DFT results

formula	symmetry	functional	remark	result
Y2TiNbSi2	P-4m2	r²SCAN	-	maximum sphere-projected spin moment 0.16 Bohr magnetons
AuAsTeO6	P-31c	r²SCAN	-	average Bader charge of Au 0.74 e; average Bader charge of As 2.80 e; average Bader charge of Te 3.34 e; average Bader charge of O -1.15 e
orthorhombic CdSiAsP	I212121	r²SCAN	-	ΔHf -0.24 eV atom⁻¹
Ta4Rh2N	Fd-3m	r²SCAN	-	saturation magnetization 0.18 T; spin polarization at the Fermi level 3 %
SrAcCrO4	I4mm	r²SCAN+U shifted to the HSE06 gap	-	n(0) 2.05; electronic dielectric constant 4.21; index of refraction at 589 nm 2.10; double refraction at long wavelengths 0.027; Δn at 589 nm 0.029; constringence 34
C30H36B2O4	P-1	r²SCAN+rVV10	-	splitting of the top two valence bands 0.08 eV
monoclinic Rb2LaSmO4	P2/m	HSE06	4f levels left out	calculated energy gap 4.68 eV
cubic Cu7As	Fm-3m	r²SCAN	-	electric field gradient Vzz at As 0.00 ×10²¹ V/m²